DFT results

Within PBEsol, a (100) slab of Cs5Sr2Sb3 (I4/mmm) (11.7 Å film) is found to have an ionization potential of 2.1 eV.
ordered Cs0.25K0.75 (Fm-3m) was studied in PBEsol, where its density of states within about 0.4 eV of the Fermi level equals 0.869 states/eV per atom and its energy of mixing from Cs and K in the Im-3m structure equals 6.930 meV/atom.
Zr2Ni2In (P4/mbm) was studied in PBE, where its lattice constant a equals 7.222 Å, its lattice constant c equals 3.343 Å, its density equals 7.899 g/cm³, its mean distance to the nearest neighbour equals 2.670 Å and its shortest distance between two atoms equals 2.549 Å.
Within PW91, WC-type MoN is found to have a theoretical band gap of 0.0 eV. Experimentally, MoN (hexagonal, ordered, P63mc) has a band gap of 0 eV (a metal, no gap).
A (110) slab of ordered CsBr0.5I0.5 (P4/mmm) (6.2 Å film) was studied in HSE06@PBE, where its electron affinity equals 1.3 eV.
Within WC, a (11-20) slab of CdCrSe2 (R3m) (4.2 Å film) is found to have a largest spin moment on one atom of 3.950 μB.
ordered GeTe0.75Se0.25 (R3m) was studied in MACE-MPA-0 (machine-learned potential), where its volume equals 27 Å³/atom.
A 2D sheet of BN (Fmm2) (5 layers) was studied in rev-vdW-DF2 (remark: doubtful), where its cleavage energy equals 0.4 J/m2.
Within r²SCAN, a neutral Ge-on-Sn antisite in SnSiGe2 (P-4m2) (32-atom cell) is found to have a mean outward shift of the defect site's first shell of neighbours of -0.131 Å and a largest shift of a host atom of 0.131 Å.
Substitutional indium on the aluminum site in ordered Ga0.5Al0.5 (R-3m) (1 in 16) was studied in PBE, where its lattice constant a equals 2.933 Å, its lattice constant c equals 14.36 Å, its mean distance from the doped site to its 12 nearest neighbours equals 3.006 Å and its change in volume per atom equals 2.024 %.
A (11-20) slab of PtNiTe2 (R3m) (5.8 Å film) was studied in MACE-MPA-0 (machine-learned potential), where its surface energy equals 0.5 J/m2.
A neutral chromium monovacancy in C15 NbCr2 (Fd-3m) (24-atom cell) was studied in LDA (remark: doubtful), where its density of states within about 0.4 eV of the Fermi level equals 1.089 states/eV per atom.
A (111) slab of PdSe2 (Pa-3) (7.2 Å film) was studied in PBE, where its surface energy equals 0.6 J/m2.
Within PET-OMAD-S (machine-learned potential), substitutional magnesium on the aluminum site (site 5 of 6) in Al6PAs5 (Pm) (1 in 12) is found to have a substitution energy of 0.6 eV.
A (010) slab of Ir2Se3 (Pbcn) (9.5 Å film) was studied in MACE-MPA-0 (machine-learned potential), where its surface energy equals 0.6 J/m2.
Within LDA, a neutral Tl vacancy (next to 2 In, 6 Tl and 4 Y) in Y2Tl5In (I4/mmm) (32-atom cell, from the pure elements) (remark: doubtful: it includes the strain energy of another functional's geometry) is found to have a formation energy of 1.1 eV.